First-principles data

1. cubic diamond (C), (111) surface plane, H-terminated 10.3 Å slab: MS2 electron affinity 0.59 eV
2. orthorhombic InSnO3Br [Pmmm], Sn-site Bi, 1 in every 4 substituted: PET-MAD-S 1.6 (machine-learned potential) substitution energy 1.63 eV